When the reaction O-H* + Hf(NEtMe)4 → O-Hf(NEtMe)3* + HNEtMe (first ligand exchange) on hydroxylated monoclinic ZrO2(-111), with 2.3 terminal OH, 2.3 bridging OH and 2.3 H2O per nm² (1.33 nm² surface cell) is calculated with rev-vdW-DF2//r²SCAN+rVV10 (remark: r2SCAN+rVV10 missed its lab check on barriers; a higher saddle may lie on the way; the saddle covers only a later part of the step), the activation barrier (from the start of the path) is 0.16 eV, the transition-state energy (relative to the separated reactants) is -1.24 eV, the reverse barrier (from the adsorbed products) is 0.59 eV and the overall barrier (largest rise from any state to a later one, desorption included) is 0.39 eV.